| compound | symmetry | case | theory | result |
|---|---|---|---|---|
| orthorhombic Al2 N3 Y1 | Cmc2₁ | (1 1 0) surface plane, 5.0 Å film | PET-OMat-S (machine-learned potential) | E_surf 1.5 J m-2 |
| trigonal S1 Se2 Sn3 | P3̄m1 | - | DFT-PBE | calculated electronic band gap 0.0 eV |